First-principles data

Task: estimate the r²SCAN shifted to the HSE06 gap result for RhSc3O6 [R-3].
Answer: n_∞ 2.12, high-frequency dielectric constant 4.50, optical constant n at 589 nm 2.17, birefringence in the long-wavelength limit 0.012, birefringence at 589 nm 0.012 and Abbe value 30

Q: What does r²SCAN+rVV10 shifted to the HSE06 gap give for C34H30N4O12 [P-1]?
A: The n_∞ is 1.88, the high-frequency dielectric constant is 3.55, the optical constant n at 589 nm is 2.02, the birefringence in the long-wavelength limit is 0.594, the birefringence at 589 nm is 0.778 and the direct absorption onset at α = 1 μm⁻¹ is 2.53 eV.

Task: estimate the r²SCAN+rVV10 shifted to the HSE06 gap result for C20H36N6NiS2 [P-1].
Answer: n_∞ 1.74, high-frequency dielectric constant 3.01, optical constant n at 589 nm 1.77, birefringence in the long-wavelength limit 0.259, birefringence at 589 nm 0.289 and Abbe value 31

Task: estimate the r²SCAN shifted to the HSE06 gap result for LuK3Ge2O7 [P6_3/mmc].
Answer: n_∞ 1.65, high-frequency dielectric constant 2.73, optical constant n at 589 nm 1.67, birefringence in the long-wavelength limit 0.001, birefringence at 589 nm 0.002 and Abbe value 47